Formula & Space group & Case & Functional & Remark & Result & lab value \\
\hline
trigonal BaCd2P2 & P-3m1, trigonal & - & PBEsol & - & min. optical phonon freq. at Γ (imag. as negative) 67.91 1/cm & - \\
Sn4NF4Cl & Cm & - & LDA & - & calculated band gap 1.70 eV & - \\
orthorhombic CaI2 & Pnnm, orthorhombic & - & PBEsol & - & orientationally averaged effective hole mass (harmonic average) 0.641 m₀ & - \\
tetragonal Sr2ScNbO6 & I4/m, tetragonal & +3% [100] uniaxial strain, lateral dimensions fixed & r²SCAN & - & calculated band gap 3.34 eV & - \\
rhombohedral NaSbS3 & R3c, rhombohedral & - & SevenNet-0+D3(BJ) (machine-learned potential) & - & ΔEf -0.43 eV atom⁻¹ & - \\
alpha′-CoFe & - & - & PBEsol & without LO-TO splitting & highest optical phonon frequency at Γ 254 1/cm & - \\
hexagonal MoSeTe & P-6m2, hexagonal & (0001) biaxial strain, ε = -3% & HSE06@PBE & - & calculated band gap 0.85 eV & - \\
MgScGaO4 & R3m & +3% uniaxial strain along [0001] & PBE & - & energy difference ΔE with respect to the unstrained lattice 5.184 meV per atom; stress along the uniaxial loading direction (positive for tension) 4.930 GPa & - \\
tetragonal K2La2Ti3O10 & I4/mmm, tetragonal & (110) biaxial strain, ε = +0.8% & PBE & doubtful & orientationally averaged effective hole mass (harmonic average) 1.915 m₀ & - \\
tetragonal NaLaTi2O6 & P4/mmm, tetragonal & - & PBEsol & - & calculated lowest direct bandgap 2.130 eV & - \\
tetragonal Cu2FeSnSe4 & I-42m, tetragonal & (001) biaxial strain, ε = +1.5% & PBEsol & - & a-axis lattice constant 5.750 angstrom; lattice constant c 10.85 angstrom; mass density 5.717 g/cm³; mean distance to the closest neighbouring atom 2.408 angstrom; shortest center-to-vertex distance in the Se coordination polyhedron 2.366 angstrom; maximum first-shell Se–neighbour separation r_max 2.653 angstrom & unstrained Cu2FeSnSe4 (tetragonal, I-42m): a = 5.705 Å, density = 5.6 g/cm³ \\
ordered In0.5Ga0.5S & - & sheet, biaxial in-plane strain ε = -0.5% & PBEsol & - & calculated lowest direct bandgap 2.273 eV & - \\
orthorhombic MgAg2SiS4 & Pmn2_1, orthorhombic & - & PET-OMat-S (machine-learned potential) & - & volume per atom 22.1 A^3/atom & - \\
orthorhombic CdZn4SSe4 & Imm2, orthorhombic & - & PBEsol & - & min. optical phonon freq. at Γ (imag. as negative) 43.52 1/cm & - \\
orthorhombic Sr4ZrSn3O12 & Pmmm, orthorhombic & at p = 2 GPa & PBEsol & - & effective mass of electrons 0.29 m₀ & - \\
monoclinic FeCo2Pt & P2/m, monoclinic & - & EAM (force field) & - & min. optical phonon freq. at Γ (imag. as negative) 83.29 1/cm & - \\